Simulation summary

Ga4Ge2Mn3 (C2) | r2SCAN | calculated density: 7.22 g cm⁻³ | decomposition energy (negative if stable): 131 meV atom⁻¹ | cohesive energy of the solid: 3.23 eV atom⁻¹ | D(EF): 0.43 per eV per atom
CeN2Th (R-3m), NM calculation | r2SCAN | calculated density: 9.94 g cm⁻³ | cohesive energy of the solid: 6.59 eV atom⁻¹ | D(EF): 0.782 per eV per atom